Within DFT (r2SCAN), GeO8Zr3 (Fmm2, orthorhombic) is found to have an energy of formation of -3.19 eV per atom.
Within r2SCAN+U+rVV10, Co6O7 (R-3m) is found to have an energy of formation of -1.06 eV per atom.